Calculated properties

Crystal & Symmetry & Theory & Remark & SnGeSi$_{2}$O$_{8}$–SnGeHf$_{2}$O$_{8}$ mixing energy (Imm2 endmembers as reference) [meV atom⁻¹] \\
\hline
Sn$_{2}$Ge$_{2}$Hf$_{3}$SiO$_{16}$ & Pmm2 & r2SCAN & - & 38.76 \\
Sn$_{2}$Ge$_{2}$HfSi$_{3}$O$_{16}$ & Pmm2 & PBE & doubtful: it includes the strain energy of another functional's geometry & 32.62 \\